DFT results

According to LAK on r²SCAN geometries, an O atom (bonded to 1 In, 1 Ga and 1 Zn; 3.92 Å from the defect) at interstitial H (charge -1; as a hydroxyl; nearest metals In at 2.5 Å, Zn at 2.6 Å, In at 2.6 Å, Ga at 2.8 Å and Zn at 2.8 Å) in amorphous InGaZnO4 quenched at 3 K/ps (remark: such values missed their lab check; a learned potential made the glass; it may ionize in a larger cell; metals trap two of the electrons, and in HSE06 such forms are almost never as stable as charge +1) has a quadrupole coupling C_Q of ¹⁷O of 4.94 MHz.